optB88-vdW on rev-vdW-DF2 geometries predicts that an ordered monolayer of the thiol C12H10S (R-SH → RS* + ½ H2, R = biphenyl-4-yl) on clean cobalt (0001) surface (4.76 molecules per nm², 2 per cell) (remark: this kind of calculation missed its lab check; such changes were mostly too negative; noisy by about 0.05 eV) has a work function change upon coating of -1.77 eV.

ωB97X-D3(BJ) gives the complex of In(SiCl3)Cl2 with SiCl4 resulting from gas-phase silyl group transfer between InCl3 and Si2Cl6 (singlet) a separation of the silicon and chlorine atoms between which the reaction forms a bond of 2.06 Å and a Mayer bond order of the new Si–Cl bond made by the reaction of 1.08.

r²SCAN gives the Zn_Cu-V_O complex in Cu2 O1 in No. 224 (in its lowest form at each charge) (remark: not checked against measurements) a diagonal component of the isotropic elastic dipole tensor, P_11 = P_22 = P_33 (charge state +1, E_F at VBM, positive for lattice expansion) of -13.9 eV.

RPBE on rescaled r²SCAN geometries gives a self-supporting film (orientation (11-20), thickness 1.07 nm) of Al3 Ir1 in No. 194 (5 atomic layers) (remark: this method missed its lab check on elements' work functions) a work function of 4.47 eV.

optB88-vdW on rev-vdW-DF2 geometries gives an ordered monolayer of the carboxylic acid C7H5F9O2 (R-COOH → RCOO* + H*, R = 1H,1H,2H,2H-perfluorohexyl, H* on a surface anion) on bare rutile TiO2(110) (2.09 molecules per nm², 2 per cell) (remark: not checked against measurements; sensitive to the slab's thickness) a reaction energy per molecule relative to the uncoated surface and gas-phase molecules (negative = favorable) of -2.64 eV.

HSE06 on r²SCAN+rVV10 geometries gives wurtzite GaN alloyed with Li and Ti at 8.33% and 16.7% of the cation sites, respectively (stress-free, one quasi-random Ga36Ti8Li4N48 cell, lowest unconstrained path found for polarization reversal in 48 formula units) (remark: not checked against measurements) a ferroelectric switching barrier of 73.4 meV per formula unit.

rev-vdW-DF2 gives the band of the symmetric Mo-F stretch of F bonded to Mo (one mode per cell) at the reacting site before the step O-MoF5* + H2O → O-MoF4(OH)* + HF (earlier: MoF6 binds at O-H and loses F as HF) on hydroxylated m-HfO2(-111) with 2.3 terminal and 2.3 bridging OH groups per nm² (1.3 nm² cell) (remark: other bonds also changed, which the equation doesn't show) a ⟨d⟩ of the stretching bonds of 1.856 Å.

PBEsol gives the C_S-N_S complex in 2H-MoS2 (2H polytype, at the measured lattice, charge -1, C3v symmetry, local vibrational mode: the 2nd highest of 4, shared by the defect's C and N) a harmonic frequency of 750 cm^-1.

B3LYP-D4/C-PCM predicts that the first transition state in the aqueous cleavage of the Ge-O bond of Ge(OH)3-OSiH3 (a cluster model of SiGe's oxide) by OH⁻ (no further explicit waters, etchant at 1 mol/L, associative path; at this point: Ge-O forms and H transfer) has a d(Ge–O) for the bond to the leaving group of 1.774 Å, an absolute value of the imaginary frequency of 126 cm^-1, an internuclear distance of the nascent Ge–O bond of 2.715 Å and an angle between the forming bond and the leaving-group bond of 166 deg.

ωB97M-V/SMD//B3LYP-D4 gives Si–Si bond cleavage in the silicon cluster model SiH2(OH)-SiH3 by OH⁻ in the presence of N(CH3)4⁺ in aqueous solution (3 further explicit waters, etchant at 1 mol/L, its parts already together, associative path) (remark: this method missed its lab check) a ΔE_elec of the product complex vs. separated reactants of -171.2 kJ mol⁻¹.

PBEsol on HSE06 geometries predicts that the C_O-Mg_Al complex in corundum (Al2O3) (charge 0, spin 1/2, about C1 symmetry, nucleus: Mg with 5 O at 1.94 to 2.17 Å, part of the defect, 2.44 Å from the atom with the most spin) (remark: the isotropic part lacks core polarization) has an isotropic part of the ²⁵Mg hyperfine tensor of -2.40 MHz and an anisotropic ²⁵Mg hyperfine coupling constant b (A∥ = a + 2b) of -0.88 MHz.

r²SCAN gives interstitial Au in zinc-blende GaAs in F-43m (charge +1, atom: As with 4 Ga at 2.45 to 2.67 Å and 1 Au at 2.55 Å, 2.5 Å from the defect) a ground-state Bader charge of As of -0.58 e and a defect-induced change in the Bader charge on arsenic of 0.09 e.

LAK on r²SCAN geometries predicts that a Ga atom (bonded to 4 O at 1.79 to 1.93 Å) in non-crystalline In-Ga oxide of metal composition In:Ga = 1:2 (defect-free, quenched sample 3) (remark: such values missed their lab check; a learned potential made the glass) has a ⁷¹Ga C_Q of 30.8 MHz.

r²SCAN-D4/SMD//B3LYP-D4 with no outer waters gives the aqueous conversion of [Ce(C8H4O4)(H2O)8]⁺ (tricapped trigonal prismatic, doublet, ligand bound by 1 carboxyl O) to [Ce(C8H4O4)(H2O)6]⁺ (square antiprismatic, doublet, ligand bound by 2 carboxyl O) (balanced by liquid water; ligand, in any protonation state: phthalate) (remark: not checked against measurements; Ce's f orbital was held fixed, which can move it by several kJ/mol) a standard Gibbs energy change at 25 °C of -7.4 kJ mol⁻¹.

rev-vdW-DF2 on r²SCAN+rVV10 geometries predicts that one Se atom on free-standing monolayer 1H-WSe2 with two Se vacancies, one in each face and as close as they can be (remark: r2SCAN+rVV10 missed the one such barrier measured; bonds of the sheet break open; changing places with one of the sheet's atoms may be far easier; partly strain, at r2SCAN+rVV10's lattice constant) has a ΔE from the free atom to the saddle point for through-sheet diffusion of -2.18 eV and a saddle-point energy for passage through the sheet, relative to the pristine-sheet adatom of -0.74 eV.

binary-encounter-Bethe (BEB) theory on G0W0 levels//ωB97X-D3(BJ) gives gaseous SnH2Et (name: ethyldihydridotin) (remark: not checked against measurements) a Maxwellian electron-impact ionization rate coefficient at T_e = 2 eV of 5.8e-16 m³/s, a Maxwellian electron-impact ionization rate coefficient at T_e = 3 eV of 3.8e-15 m³/s, a Maxwellian electron-impact ionization rate coefficient at T_e = 5 eV of 2.1e-14 m³/s and a Maxwellian electron-impact ionization rate coefficient at T_e = 10 eV of 9.5e-14 m³/s.

r²SCAN ΔSCF on r²SCAN+rVV10 geometries gives a surface O atom (bonded to H and In, and to Al of the adsorbate; 0.7 Å above the adsorbate-free surface's top heavy atom) beside the adsorbed product of the step O-H* + O-AlCl2* → (O)2AlCl* + HCl (earlier: AlCl3 monomer binds at O-H and loses Cl as HCl) on amorphous InGaZnO4 with 6.9 OH per nm² (coverage 0.86 per nm²) (remark: its lab check passed, but had no case like this; one small patch, and a learned potential made the glass; the surface is metastable, as it has a lower form; the product may have lower forms) an O 1s core-level binding energy (CLBE, from the surface's pre-adsorption vacuum level, aligned to one measured peak) of 536.72 eV, an O 1s core-level shift with respect to the substrate line of 2.17 eV, an initial-state component of the O 1s binding energy shift with respect to the substrate line of 0.35 eV and a ΔBE_final(O 1s) vs. substrate peak of 1.82 eV.

r²SCAN+rVV10 predicts that the band of the Si-O stretch of OH bonded to Si (mixed with the motion of the slab's own bonds; 4 modes per cell) at the reacting site before the step O-H* + SiMe3(NC4H8) → O-SiMe2(NC4H8)* + CH4 on amorphous SiO2 with 4.1 OH per nm² (1.5 nm² cell) (remark: not checked against measurements; one small patch, and a learned potential made the glass) has an infrared intensity I_⊥ (per cell, field perpendicular to the surface plane) of 240 km/mol.

HSE06 predicts that Co_Hf in Hf1 O4 Zr1 in No. 7 (polar orthorhombic phase, Hf and Zr in alternate (001) planes, charge -2, spin 3/2, about C1 symmetry, nucleus: O with 1 Hf at 2.09 Å, 2 Zr at 2.11 to 2.19 Å and 1 Co at 2.26 Å, 2.26 Å from the atom with the most spin) has an isotropic part of the ¹⁷O hyperfine tensor of -8.89 MHz, a ¹⁷O anisotropic hfi parameter (A∥ − a)/2 of -2.32 MHz, a local spin population from Voronoi analysis of 0.028 electrons, an integrated s spin density inside the atomic PAW sphere of 0.003 electrons and a PAW-sphere p spin population of the atom of 0.023 electrons.

r²SCAN predicts that CuAl2 in I4/mcm (C16 structure, in shear on (110) along [1-11], other stresses relaxed) has a minimum eigenvalue of the acoustic tensor at 17.5% shear strain of 9.3 GPa.

r²SCAN-D4//ωB97X-D3(BJ) predicts that the reactant complex of the gas-phase abstraction Mo(PhMe)2 + H → Mo(cyclo[C(CH2)CHCHCHCHCH])(PhMe) + H2 (doublet) (remark: not checked against measurements) has a relative enthalpy ΔH at 298 K (isolated reactants taken as zero) of -5.7 kJ mol⁻¹.

r²SCAN predicts that Li_i in rhombohedral LaAlO3 in No. 167 (remark: this charge state isn't settled) has a r_min(Li–O), charge state q = 0 of 1.87 Å.

harmonic transition-state theory on RPBE//rev-vdW-DF2 gives the reaction Rh(EtCp)(chd)* → Rh(cyclo[C(CHCH3)CHCHCHCH])(chd)* + H* on Rh(211) precovered with 7.3 CO per nm² (1.78 nm² cell, chd: 1,3-cyclohexadiene) (remark: may be too fast, as any rise to the separated fragments isn't counted) a log10 γ (reaction probability per gas-phase collision with the surface, no blocking by the layer, 300 °C) of -24.0.

RPBE//rev-vdW-DF2 gives the reaction Zr(CH3O)(MeCp)2(CH3)(g) + 2 SiH4(g) → ZrSi2(s) + MeCpH(g) + cyclo[C(CH2)CHCHCHCH](g) + 1/2 C2H4(g) + HCHO(g) + 5 H2(g) (MeCpH: 1-methylcyclopentadiene) (remark: this method missed its lab check, putting depositions too far uphill) an electronic reaction energy ΔE_r of 3.70 eV, a reaction free energy at 200 °C with each gas at 1 bar of -0.18 eV, a reaction free energy at 300 °C with each gas at 1 bar of -0.88 eV and a reaction free energy at 400 °C with each gas at 1 bar of -1.58 eV.